Simulation summary

[r2SCAN+U] WZn2O4 (C2/c, #15): r2SCAN+U phonon thermal conductivity in the a direction at 300 K from Boltzmann transport theory = 1.73 W/mK, lattice contribution to the thermal conductivity along b at 300 K (Peierls–Boltzmann equation, r2SCAN with a Hubbard U correction) = 0.93 W/mK, κ_ph ∥ c (300 K, BTE, r2SCAN with Hubbard U) = 2.25 W/mK, lattice thermal conductivity along the most conductive direction at 300 K (BTE, r2SCAN+U) = 2.32 W/mK, Λ_50 (r2SCAN+U phonon BTE, 300 K) = 13.1 nm, average κ_L at 300 K without isotope scattering (r2SCAN+U, phonon BTE) = 1.67 W/mK
[r2SCAN+U] Ni9O14 (R3, #146) (remark: without scattering by electrons or spins; metallic, and in good metals electrons carry most of the heat; the lattice part leaves out scattering by electrons, so may be too high): r2SCAN+U phonon thermal conductivity in the a direction at 300 K from Boltzmann transport theory = 16.51 W/mK, lattice contribution to the thermal conductivity along b at 300 K (Peierls–Boltzmann equation, r2SCAN with a Hubbard U correction) = 16.51 W/mK, κ_ph ∥ c (300 K, BTE, r2SCAN with Hubbard U) = 13.96 W/mK, lattice thermal conductivity along the most conductive direction at 300 K (BTE, r2SCAN+U) = 16.51 W/mK, average κ_L at 300 K without isotope scattering (r2SCAN+U, phonon BTE) = 15.87 W/mK
[r2SCAN+U] CuLa3O6 (P2/m, #10): r2SCAN+U phonon thermal conductivity in the a direction at 300 K from Boltzmann transport theory = 6.40 W/mK, lattice contribution to the thermal conductivity along b at 300 K (Peierls–Boltzmann equation, r2SCAN with a Hubbard U correction) = 6.22 W/mK, κ_ph ∥ c (300 K, BTE, r2SCAN with Hubbard U) = 5.53 W/mK, lattice thermal conductivity along the most conductive direction at 300 K (BTE, r2SCAN+U) = 6.46 W/mK, Λ_50 (r2SCAN+U phonon BTE, 300 K) = 33.8 nm, average κ_L at 300 K without isotope scattering (r2SCAN+U, phonon BTE) = 6.00 W/mK
[r2SCAN+U] La-438 (I4/mmm, #139) (remark: without scattering by spins): r2SCAN+U phonon thermal conductivity in the a direction at 300 K from Boltzmann transport theory = 6.09 W/mK, lattice contribution to the thermal conductivity along b at 300 K (Peierls–Boltzmann equation, r2SCAN with a Hubbard U correction) = 6.09 W/mK, κ_ph ∥ c (300 K, BTE, r2SCAN with Hubbard U) = 3.25 W/mK, lattice thermal conductivity along the most conductive direction at 300 K (BTE, r2SCAN+U) = 6.09 W/mK, average κ_L at 300 K without isotope scattering (r2SCAN+U, phonon BTE) = 5.16 W/mK
[r2SCAN+U] RuNiNa4O6 (C2, #5) (remark: without scattering by spins): r2SCAN+U phonon thermal conductivity in the a direction at 300 K from Boltzmann transport theory = 4.42 W/mK, lattice contribution to the thermal conductivity along b at 300 K (Peierls–Boltzmann equation, r2SCAN with a Hubbard U correction) = 3.53 W/mK, κ_ph ∥ c (300 K, BTE, r2SCAN with Hubbard U) = 3.25 W/mK, lattice thermal conductivity along the most conductive direction at 300 K (BTE, r2SCAN+U) = 4.49 W/mK, average κ_L at 300 K without isotope scattering (r2SCAN+U, phonon BTE) = 3.76 W/mK
[r2SCAN+U] chromium(III) tantalate (P2/c, #13) (remark: without scattering by spins): r2SCAN+U phonon thermal conductivity in the a direction at 300 K from Boltzmann transport theory = 15.45 W/mK, lattice contribution to the thermal conductivity along b at 300 K (Peierls–Boltzmann equation, r2SCAN with a Hubbard U correction) = 11.82 W/mK, κ_ph ∥ c (300 K, BTE, r2SCAN with Hubbard U) = 19.35 W/mK, lattice thermal conductivity along the most conductive direction at 300 K (BTE, r2SCAN+U) = 19.36 W/mK, average κ_L at 300 K without isotope scattering (r2SCAN+U, phonon BTE) = 15.57 W/mK
[r2SCAN+U] FeCaF5 (P21/c, #14) (remark: without scattering by spins): r2SCAN+U phonon thermal conductivity in the a direction at 300 K from Boltzmann transport theory = 1.62 W/mK, lattice contribution to the thermal conductivity along b at 300 K (Peierls–Boltzmann equation, r2SCAN with a Hubbard U correction) = 1.86 W/mK, κ_ph ∥ c (300 K, BTE, r2SCAN with Hubbard U) = 1.89 W/mK, lattice thermal conductivity along the most conductive direction at 300 K (BTE, r2SCAN+U) = 1.92 W/mK, average κ_L at 300 K without isotope scattering (r2SCAN+U, phonon BTE) = 1.80 W/mK
[r2SCAN+U] LaNiO4 (P-1, #2) (remark: without scattering by spins): r2SCAN+U phonon thermal conductivity in the a direction at 300 K from Boltzmann transport theory = 7.47 W/mK, lattice contribution to the thermal conductivity along b at 300 K (Peierls–Boltzmann equation, r2SCAN with a Hubbard U correction) = 6.99 W/mK, κ_ph ∥ c (300 K, BTE, r2SCAN with Hubbard U) = 5.48 W/mK, lattice thermal conductivity along the most conductive direction at 300 K (BTE, r2SCAN+U) = 10.17 W/mK, average κ_L at 300 K without isotope scattering (r2SCAN+U, phonon BTE) = 7.20 W/mK
[r2SCAN+U] CrHfSbO6 (P42nm) (remark: without scattering by spins): r2SCAN+U phonon thermal conductivity in the a direction at 300 K from Boltzmann transport theory = 17.34 W/mK, lattice contribution to the thermal conductivity along b at 300 K (Peierls–Boltzmann equation, r2SCAN with a Hubbard U correction) = 17.34 W/mK, κ_ph ∥ c (300 K, BTE, r2SCAN with Hubbard U) = 18.65 W/mK, lattice thermal conductivity along the most conductive direction at 300 K (BTE, r2SCAN+U) = 18.65 W/mK, average κ_L at 300 K without isotope scattering (r2SCAN+U, phonon BTE) = 17.94 W/mK
[r2SCAN+U] W2SrO6 (C2/m, #12) (remark: without scattering by spins): r2SCAN+U phonon thermal conductivity in the a direction at 300 K from Boltzmann transport theory = 5.17 W/mK, lattice contribution to the thermal conductivity along b at 300 K (Peierls–Boltzmann equation, r2SCAN with a Hubbard U correction) = 5.79 W/mK, κ_ph ∥ c (300 K, BTE, r2SCAN with Hubbard U) = 3.07 W/mK, lattice thermal conductivity along the most conductive direction at 300 K (BTE, r2SCAN+U) = 5.79 W/mK, average κ_L at 300 K without isotope scattering (r2SCAN+U, phonon BTE) = 4.70 W/mK
[r2SCAN+U] orthorhombic CuSrO2 (remark: without scattering by spins): r2SCAN+U phonon thermal conductivity in the a direction at 300 K from Boltzmann transport theory = 5.23 W/mK, lattice contribution to the thermal conductivity along b at 300 K (Peierls–Boltzmann equation, r2SCAN with a Hubbard U correction) = 6.36 W/mK, κ_ph ∥ c (300 K, BTE, r2SCAN with Hubbard U) = 11.27 W/mK, lattice thermal conductivity along the most conductive direction at 300 K (BTE, r2SCAN+U) = 11.27 W/mK, average κ_L at 300 K without isotope scattering (r2SCAN+U, phonon BTE) = 7.65 W/mK
[r2SCAN+U] TiPt2O6 (Pbcn, #60): r2SCAN+U phonon thermal conductivity in the a direction at 300 K from Boltzmann transport theory = 15.84 W/mK, lattice contribution to the thermal conductivity along b at 300 K (Peierls–Boltzmann equation, r2SCAN with a Hubbard U correction) = 25.47 W/mK, κ_ph ∥ c (300 K, BTE, r2SCAN with Hubbard U) = 31.22 W/mK, lattice thermal conductivity along the most conductive direction at 300 K (BTE, r2SCAN+U) = 31.22 W/mK, Λ_50 (r2SCAN+U phonon BTE, 300 K) = 127.1 nm, average κ_L at 300 K without isotope scattering (r2SCAN+U, phonon BTE) = 24.43 W/mK
[r2SCAN+U] γ-cobalt(II) metavanadate (remark: without scattering by spins): r2SCAN+U phonon thermal conductivity in the a direction at 300 K from Boltzmann transport theory = 4.81 W/mK, lattice contribution to the thermal conductivity along b at 300 K (Peierls–Boltzmann equation, r2SCAN with a Hubbard U correction) = 4.60 W/mK, κ_ph ∥ c (300 K, BTE, r2SCAN with Hubbard U) = 4.77 W/mK, lattice thermal conductivity along the most conductive direction at 300 K (BTE, r2SCAN+U) = 5.52 W/mK, average κ_L at 300 K without isotope scattering (r2SCAN+U, phonon BTE) = 4.68 W/mK
[r2SCAN+U] VMg2O3 (P-3m1, #164) (remark: without scattering by spins): r2SCAN+U phonon thermal conductivity in the a direction at 300 K from Boltzmann transport theory = 34.09 W/mK, lattice contribution to the thermal conductivity along b at 300 K (Peierls–Boltzmann equation, r2SCAN with a Hubbard U correction) = 34.09 W/mK, κ_ph ∥ c (300 K, BTE, r2SCAN with Hubbard U) = 24.99 W/mK, lattice thermal conductivity along the most conductive direction at 300 K (BTE, r2SCAN+U) = 34.09 W/mK, average κ_L at 300 K without isotope scattering (r2SCAN+U, phonon BTE) = 33.40 W/mK
[r2SCAN+U] V4Hf3O16 (P-1, #2): r2SCAN+U phonon thermal conductivity in the a direction at 300 K from Boltzmann transport theory = 2.68 W/mK, lattice contribution to the thermal conductivity along b at 300 K (Peierls–Boltzmann equation, r2SCAN with a Hubbard U correction) = 2.63 W/mK, κ_ph ∥ c (300 K, BTE, r2SCAN with Hubbard U) = 2.32 W/mK, lattice thermal conductivity along the most conductive direction at 300 K (BTE, r2SCAN+U) = 2.89 W/mK, Λ_50 (r2SCAN+U phonon BTE, 300 K) = 21.3 nm, average κ_L at 300 K without isotope scattering (r2SCAN+U, phonon BTE) = 2.48 W/mK
[r2SCAN+U] VMgSiO4 (Imma, #74) (remark: without scattering by spins): r2SCAN+U phonon thermal conductivity in the a direction at 300 K from Boltzmann transport theory = 22.89 W/mK, lattice contribution to the thermal conductivity along b at 300 K (Peierls–Boltzmann equation, r2SCAN with a Hubbard U correction) = 19.06 W/mK, κ_ph ∥ c (300 K, BTE, r2SCAN with Hubbard U) = 16.53 W/mK, lattice thermal conductivity along the most conductive direction at 300 K (BTE, r2SCAN+U) = 22.89 W/mK, average κ_L at 300 K without isotope scattering (r2SCAN+U, phonon BTE) = 19.70 W/mK